Compound & Space group & System & Theory & Remark & Result & expt. \\
\hline
Li2Sr2Mg2SiTe3 & P-3m1 & - & DFT-r2SCAN & - & incompressibility 38 GPa & - \\
TaK₃Te₄ & Cmc2₁, #36 & - & r²SCAN+rVV10 & - & V/N 38.3 Å3/atom & - \\
MoZrO₄ & P2₁/c, #14 & - & SCAN & - & D_calc 5.99 g/cm^3; density of states at the Fermi level 0.10 per eV per atom & - \\
Hf12Al4C9 & C2/m & - & DFT-r2SCAN & - & D_calc 11.05 g/cm^3; cohesive energy E_c 7.30 eV atom⁻¹; density of states at the Fermi level 0.171 per eV per atom & - \\
famatinite-type Ga₃InN₄ & - & Mg on the Ga site & the study of a defect (r²SCAN, against HSE06's band edges, with one trapped carrier's self-interaction removed) & - & defect formation energy at mid-gap under the most favorable growth conditions 0.85 eV & - \\
Os₆Y₂Ba₂LiSi₆ & I4/mmm, #139 & (001)-oriented surface & DFT-r2SCAN & - & γ_surf 0.32 J/m2 & - \\
Au₃Cu₃Cs₂S₄ & P3̄m1, #164 & (0001)-oriented surface, differently terminated & r²SCAN+rVV10 & may be polar & γ_surf 0.52 J/m2 & - \\
B₃AsP₂ & Cmc2₁, #36 & start: r²SCAN & G0W0@r²SCAN & - & smallest direct quasiparticle gap from G0W0 on top of r2SCAN 1.86 eV; r2SCAN-based G0W0 direct–fundamental gap difference 0.00 eV & - \\
CaCu(PO4)(OH) & P212121 & - & DFT-r2SCAN & the magnetic order is undecided & net magnetic moment μ 0.11 μB per atom & - \\
BiSr₂SbO₆ & P2₁/c, #14 & - & DFT-r2SCAN & - & modulus of rigidity 61 GPa; elastic modulus (E) 159 GPa & - \\
W₃Mg₄TeO₁₆ & P2, #3 & - & DFT-HSE06 & - & enthalpy of formation -2.25 eV atom⁻¹ & - \\
Cu₉SrSi₄ & I4/mcm, #140 & (310)-oriented surface & DFT-r2SCAN & - & γ_surf 1.54 J/m2 & - \\
Cd2Sb2AsI & C2/c & - & r²SCAN+rVV10 & - & V/N 30.5 Å3/atom & - \\
Cu₅Ni₂Co₂C & P3m1, #156 & - & DFT-r2SCAN & - & V/N 10.9 Å3/atom & - \\
Hf₂B₂O₇ & Pnma, #62 & (100)-oriented surface, against: SiC & DFT-r2SCAN & - & semilocal ionization energy 7.32 eV; EA (semi-local DFT) 2.04 eV & - \\
Ga₇CoSb₈ & F4̄3m, #216 & - & r²SCAN+rVV10 & - & largest atom-resolved magnetic moment 1.99 Bohr magnetons; saturation magnetic polarisation J_s 0.05 T; absolute spin polarisation at the Fermi level 94 %; energy of the lowest non-ferromagnetic order relative to the ferromagnetic state 9 meV per magnetic atom & - \\
Ta₆MgO₁₆ & Pm, #6 & - & DFT-r2SCAN & - & enthalpy of formation -3.07 eV atom⁻¹ & - \\
Cu2SiO3 & C2/c & (100) surface & DFT-r2SCAN & - & γ_surf 0.54 J/m2 & - \\
GaHf₃N & Cmcm, #63 & (130)-oriented surface & DFT-r2SCAN & - & WF 3.98 eV & - \\
Ag₂CuTi & P4/nmm, #129 & - & DFT-r2SCAN & - & modulus of rigidity 38 GPa; elastic modulus (E) 103 GPa & - \\
Sc5Th2Zr3C3N7 & Cm & - & DFT-r2SCAN & - & modulus of rigidity 112 GPa; elastic modulus (E) 277 GPa & - \\
Ir₂TaZrGeSb & P4̄m2, #115 & - & DFT-r2SCAN & - & incompressibility 186 GPa & - \\
Hf31RuO64 & P1 & - & DFT-r2SCAN & - & D_calc 10.35 g/cm^3; formation energy ΔE_cp relative to the most competing phases 35 meV atom⁻¹; cohesive energy E_c 7.70 eV atom⁻¹ & - \\
Ga₃PtNi₂ & Cmmm, #65 & - & DFT-r2SCAN & - & D_calc 9.54 g/cm^3; formation energy ΔE_cp relative to the most competing phases 11 meV atom⁻¹; cohesive energy E_c 4.40 eV atom⁻¹; density of states at the Fermi level 0.35 per eV per atom & - \\
Ga₃Pt₄Ge₄ & P6₃/mmc, #194 & - & DFT-r2SCAN & - & D_calc 10.95 g/cm^3; cohesive energy E_c 4.70 eV atom⁻¹; density of states at the Fermi level 0.318 per eV per atom & - \\
Zr9Ta3Pd32Al14 & R3m & - & DFT-r2SCAN & - & D_calc 9.27 g/cm^3; formation energy ΔE_cp relative to the most competing phases 44 meV atom⁻¹; cohesive energy E_c 5.22 eV atom⁻¹; density of states at the Fermi level 0.42 per eV per atom & - \\
CHA-type silicon(IV) oxide & - & (101̄4)-oriented surface & DFT-r2SCAN & - & γ_surf 0.99 J/m2 & SiO2 (amorphous): mean surface energy 0.259 J/m² (296 K, surface in air, HF solution calorimetry) \\
Si₂Se₃ & R3̄, #148 & - & optB86b-vdW & - & V/N 26.2 Å3/atom & - \\
Ba3PtZrSe2S4 & Cc & - & DFT-r2SCAN & - & net magnetic moment μ 0.00 μB per atom & - \\
CsYbGaSe3 & Cmcm & (010) surface & DFT-r2SCAN & - & WF 1.08 eV & - \\
Pa₂Pb₂O₇ & Fd3̄m, #227 & - & DFT-r2SCAN & - & V/N 17.0 Å3/atom & - \\
AlYCaGeO₆ & Ibca, #73 & - & DFT-r2SCAN & - & D_calc 4.50 g/cm^3; formation energy ΔE_cp relative to the most competing phases 45 meV atom⁻¹; cohesive energy E_c 6.14 eV atom⁻¹ & - \\